Calculated properties

## Sr8PtBi5 [I-4], neutral Bi vacancy (site 2 of 2), 28-atom cell
DFT (r2SCAN) results
density of states within about 0.4 eV of the Fermi level: 0.169 states/eV per atom

## Ba3SiI2 [Fddd, #70]
HISS results
calculated smallest direct gap: 0.706 eV

## SrPtAl2 [R-3m, #166], neutral platinum on the aluminum site, 32-atom cell
DFT (r2SCAN) results
mean outward shift of the defect site's first shell of neighbours: 0.026 Å
largest shift of a host atom: 0.432 Å

## Co3NiCu4 [P3m1, #156]
PET-OMat-S (machine-learned potential) results
formation energy: 0.1 eV per atom

## ordered Ge0.75Si0.25 [Cm, #8]
DFT (LDA) results
calculated widest gap near the Fermi level: 0.319 eV
calculated gap between filled and empty levels: 0.319 eV

## Ba6ScAl3O12 [Amm2, #38]
DFT (r2SCAN) results
formation energy: -3.1 eV per atom

## SnGe3Si3 [R3m, #160], antimony incorporated on the tin sublattice (next to 1 Ge and 3 Si), 16.7% Sb
vdW-DF3-opt1 results
calculated gap between filled and empty levels: 0.000 eV

## θ-tantalum(III) nitride [P-6m2, #187], hydrogen incorporated on the nitrogen sublattice, 1 in 18
DFT-PBEsol results
density of states within about 0.4 eV of the Fermi level: 0.225 states/eV per atom

## Na4SnSe4 [P-421c], (001) surface, 7.3 Å film
WC results
electron affinity: 4.0 eV

## Sn2Si4CGe5 [R3, #146]
hybrid DFT (HSE06) results
formation energy: 0.3 eV per atom

## CuAuSn [I4/mmm, #139], (100) face, 8.2 Å film
DFT-PBEsol results
remark: doubtful: the k-mesh, or the interpolation on it, may be too coarse
work function: 4.5 eV

## Hf2CSn [R-3m], neutral Hf interstitial, 28-atom cell
r2SCAN+SOC results
density of states within about 0.4 eV of the Fermi level: 0.424 states/eV per atom

## CsHSe [R3m, #160]
hybrid DFT (HSE06) results
calculated band gap: 3.7 eV

## CeS2 [P4/nmm], P substituting for S (8-fold site), 1 in 16
DFT-PBEsol results
density of states within about 0.4 eV of the Fermi level: 2.794 states/eV per atom
spin polarisation near the Fermi level: 38.84 %
largest spin moment on one atom: 0.447 μB

## Ca2AlF8 [C2/m, #12]
hybrid DFT (HSE06) results
density of states within about 0.4 eV of the Fermi level: 0.590 states/eV per atom

## SnPO3F (stannous monofluorophosphate) [P2_1/c, #14]
DFT (LDA) results
remark: doubtful: it includes the strain energy of another functional's geometry
formation energy: -2.4 eV per atom